Hf3TiSe7Te [P3m1, #156]
functional: rev-vdW-DF2
E_form: -1.24 eV per atom

Cr2AgN [Pmmn, #59]
functional: PET-OMat-S (machine-learned potential)
remark: not the ground state
E_form: -0.11 eV per atom

Zr4WGe3 [I4/mcm, #140]
functional: vdW-DF3-opt1
E_form: -0.72 eV per atom

In2Se [P6_3/mmc, #194]
functional: WC
remark: doubtful: it includes the strain energy of another functional's geometry
E_form: -0.31 eV per atom